rev-vdW-DF2 predicts that CH₃C(O)₂CHC(CH₃)O/Rh(211) has a d(C_ads–Rh_surf), shortest of 2.12 angstrom, a d(O_ads–Rh_surf), shortest of 2.05 angstrom, a maximum C-C bond length within the adsorbate of 1.54 angstrom and a max. C-O bond length (adsorbate) of 1.43 angstrom.